Formula & Space group & System & Method & Remark & Result \\
\hline
splitting of chemisorbed CNH$_2$ into adsorbed CNH and a hydrogen adatom on Si-terminated C54-type TiSi$_2$(111) & - & - & rev-vdW-DF2 & not checked against measurements; the surface itself rearranges & reaction energy (each species adsorbed separately) 0.06 eV \\
aluminium antimonide & - & As atom occupying a Sb lattice site (AsSb), growth conditions chosen to minimise the dopant's formation energy, chemical potentials of -0.74 eV (As) and 0 eV (Sb) referenced to the elements & r2SCAN+rVV10 with HSE06 band edges & the defect may not keep this charge in a larger cell; not checked against measurements & formation energy with Fermi level at valence band top (charge -1) 2.33 eV \\
non-crystalline In–Ga–Zn oxide with [In]:[Ga]:[Zn] = 5:1:6 & - & In atom (bonded to 7 O at 2.10 to 2.59 Å), non-defective cell, melt-quench realization 2 & LAK on r2SCAN geometries & such values missed their lab check, which had only other elements; a learned potential made the glass & quadrupole coupling C_Q of ¹¹⁵In -184 MHz \\
α-cristobalite SiO2(101) with 2.4 OSiMe3 and 2.4 OH per nm² & - & etch step (*O)Si(CH3)3 + HCl(g) → *OH + SiCl(CH3)3(g) (HCl breaking the last Si-O back bond), 1.63 nm² cell & ωB97M-V//r2SCAN+rVV10 & not checked against measurements & adsorption energy before reaction (negative if bound) -0.44 eV; reaction energy (from the separated reactants to the separated products) 0.11 eV; reaction energy (from the separated reactants to the adsorbed products, before desorption) -0.41 eV; desorption energy of the gaseous product 0.52 eV \\
BuSH adsorbed on bare β-Mo2N(001) & - & coverage 0.69 per nm², intact & rev-vdW-DF2 & the surface is metastable, as it has a lower form; at best metastable, as a reacted form is lower in r2SCAN+rVV10 & shortest bond from adsorbate S to surface Mo 2.51 Å \\
melt-quenched amorphous InGaZnO$_4$ (quench rate 270 K/ps) & - & O atom (bonded to 1 In, 1 Ga and 2 Zn; 2.51 Å from the defect) at an O vacancy holding two H (charge +2; as one H on metal and a hydroxyl; the missing O was bonded to 2 In and 2 Ga; nearest metals Ga at 1.8 Å, In at 2.0 Å, Ga at 2.4 Å, In at 2.6 Å and In at 3.7 Å) & r²SCAN & such values missed their lab check; a learned potential made the glass & quadrupole coupling C_Q of ¹⁷O 4.49 MHz; field-gradient asymmetry η 0.88 \\
elemental ruthenium & - & diffusion of the Al$_{\mathrm{Ru}}$-V$_{\mathrm{Ru}}$ complex, path: the lowest for long-range travel & r²SCAN & a rival form or path lies close; the same calculation in PBEsol missed its lab check & lowest principal value of the saddle's elastic dipole less the ground state's orientation average (positive if it expands the crystal) -1.4 eV; middle principal value of the saddle's elastic dipole less the ground state's orientation average (positive if it expands the crystal) 0.2 eV; highest principal value of the saddle's elastic dipole less the ground state's orientation average (positive if it expands the crystal) 11.6 eV \\
amorphous Al$_2$O$_3$ surface bearing 7.2 OH groups per nm² & - & reaction butanal → C4H7O* + H* (as an enolate), simulation cell cross-section 1.11 nm² & optB88-vdW//r2SCAN+rVV10 & not checked against measurements; one patch of a glass that a learned potential made; the slab has a lower form & reaction energy (from the separated reactants to the adsorbed products, with the surface annealed) -0.36 eV \\
Zr2NiP & P21/m & r2SCAN structure, axes b < a < c & HSE & - & mean Fermi velocity 4.52 ×10⁵ m/s \\
beta-moly disilicide & P6$_2$22 & Mg interstitial (Mg$_{\mathrm{i}}$) & r2SCAN with HSE06 band edges & an unsure finite-size correction; a charge may not be stable; a lower state may be missing; this method missed its lab check & transition level above valence band (+2/+1) 0.17 eV; transition level below conduction band (+2/+1) 0.36 eV \\
reaction Rh(C2H4)2(acac)(g) + 3/4 CH3OH(g) → Rh(s) + 2 C2H4(g) + 3/2 C2H2(g) + 11/4 CO(g) + 7/2 H2(g) & - & acac: acetylacetonate & ωB97M(2) with measured sublimation enthalpies & the same calculation in ωB97M-V missed its lab check & reaction enthalpy at 298 K 6.05 eV \\
Al(Me-amd)(C$_2$H$_5$)$_2$ on the Al/Ni-terminated NiAl(110) surface & - & Me-amd: N,N'-dimethylacetamidinate & rev-vdW-DF2 & - & longest C-N bond length within the adsorbate 1.48 Å \\
β-Si3N4(0001) with 6.0 NH2 and 6.0 NH per nm² & - & band of the N-H stretch of weakly hydrogen-bonded NH bonded to two Si (one mode per cell) at the reacting site before the step N-H* + SiMe3Cl → N-SiMe2Cl* + CH4, 1.5 nm² cell & r2SCAN+rVV10 & - & mean length of the stretching bonds 1.021 Å; Cartesian force constant between the bond's two atoms (along the bond) 38.1 eV/Å²; hydrogen-bond length from H to N 2.24 Å \\
two-atom system of uncharged Ca and Co in free space & - & head-on approach along the lowest potential curve found, at the stated c.m. energy & scalar-relativistic r2SCAN & not checked against measurements; r2SCAN's free Co atom has a configuration that isn't the lowest in CCSD(T) & distance of closest approach (at 1 eV) 1.607 Å; distance of closest approach (at 3 eV) 1.479 Å; distance of closest approach (at 10 eV) 1.310 Å; distance of closest approach (at 30 eV) 1.124 Å; distance of closest approach (at 100 eV) 0.891 Å \\
an isolated pair of neutral Sc and Kr atoms & - & lowest electronic state found & scalar-relativistic r2SCAN & - & highest occupied orbital energy (3.25 Å apart) -3.47 eV; highest occupied orbital energy (3.5 Å apart) -3.54 eV \\
wurtzite Al0.75Sc0.25N with La on 16.7% of the cation sites & - & (0001) film at +1% biaxial strain, one quasi-random Al28Sc12La8N48 cell & r2SCAN+rVV10 & not checked against measurements & static permittivity perpendicular to c (at fixed strain) 12.89; static permittivity along c (at fixed strain) 16.50 \\
OH/H-terminated Si(100)-(2×1) (one of each per dimer, all OH on the same side of the dimer row) & - & cell's unreacted Si-H bonds (4, held in place) around the step O-H* + SiMe3(NMe2) → O-SiMe3* + HNMe2, supercell cross-section 1.2 nm² & PBEsol Born charges & not checked against measurements; the product may have lower forms; rough, from few k-points & summed infrared intensity of their stretches (after the step, field normal to the surface) 52 km/mol \\
fivefold site of GaF$_3$(01-12) & - & reaction Ga(TMEDA)* + 3 F* → Ga vacancy + GaF3(TMEDA)(g) (TMEDA = tetramethylethylenediamine) at a top Ga atom (originally bonded to 5 F), 2.01 nm^2 surface supercell & r2SCAN+rVV10 & not checked against measurements & desorption energy of the etch product 5.73 eV \\
amorphous In-Ga-Zn oxide (In:Ga:Zn = 4:1:1) & - & 102 O atoms, defect-free, quenched sample 3 & r²SCAN & not checked against measurements; a learned potential made the glass & mean initial-state O 1s binding-energy shift (of the 16 bonded to 2 In and 1 Ga, relative to the mean of all) -0.08 eV; mean initial-state O 1s binding-energy shift (of the 4 bonded to 2 In and 2 Ga, relative to the mean of all) 0.24 eV; mean initial-state O 1s binding-energy shift (of the 7 bonded to 2 In, 1 Ga and 1 Zn, relative to the mean of all) 0.28 eV; mean initial-state O 1s binding-energy shift (of the 3 bonded to 2 In and 2 Zn, relative to the mean of all) -0.04 eV; mean initial-state O 1s binding-energy shift (of the 12 bonded to 3 In, relative to the mean of all) -0.36 eV; mean initial-state O 1s binding-energy shift (of the 14 bonded to 3 In and 1 Ga, relative to the mean of all) 0.01 eV \\
the gas-phase reaction InCl2(iPr-amd) → InCl2 + iPr-amd & - & iPr-amd: N,N'-diisopropylacetamidinato & a collision-limit estimate on PBE0-D3(BJ) & not checked against measurements & log10 of an upper bound on the high-pressure rate constant in s⁻¹ (200 °C) -17.2; log10 of an upper bound on the high-pressure rate constant in s⁻¹ (300 °C) -10.6; log10 of an upper bound on the high-pressure rate constant in s⁻¹ (400 °C) -6.0 \\
decomposition of adsorbed SiCl$_2$OCH(CH$_2$N(CH$_3$)$_2$)(CH$_3$) to adsorbed dmap and SiCl$_2$ on Ni-terminated δ-phase Ni$_2$Si(100) (lattice parameters b < a < c) & - & dmap: 1-dimethylamino-2-propoxide & RPBE//rev-vdW-DF2 & not checked against measurements & reaction energy (each species adsorbed separately) 0.46 eV \\
film of SiO$_2$ on (001) Si$_{0.75}$Ge$_{0.25}$ fully strained to Si & - & Si atom (bonded to 1 O at 1.66 Å, 2 Si at 2.36 to 2.60 Å and 1 Ge at 2.40 Å; 1.4 Å from the defect's centre; 0.8 Å into the Si0.75Ge0.25 from the interface) at an O vacancy (charge 0; 0.3 Å into the Si0.75Ge0.25 from the interface) in a stack & HSE06 ΔSCF & atoms' shifts narrowly missed their lab check; one small model of the interface; the alloy is an ordered stand-in; the frozen core made Si's shifts 12% too large in test molecules & core-level Si 2p binding-energy shift (relative to the mean line inside the Si0.75Ge0.25 without the defect) 1.18 eV \\
gas-phase ion-pair formation e⁻ + IrMe(CO) → Ir(CO)⁺ + CH3⁻ + e⁻ & - & - & PBE0-D3(BJ)//ωB97X-D3(BJ) & not checked against measurements; includes a large, rough spin-orbit shift & thermochemical threshold energy at 0 K 11.02 eV \\
wurtzite GaN & P63mc & Sc on Ga's site next to a vacancy of N, net spin 1 μB at charge 0 and 2 μB at charge -1 & HSE & the spin is unsure; such energies were too low in their lab check & vertical photoionization energy (electron release from charge -1) 0.73 eV; vertical emission energy if radiative (hole capture at charge -1) 2.48 eV \\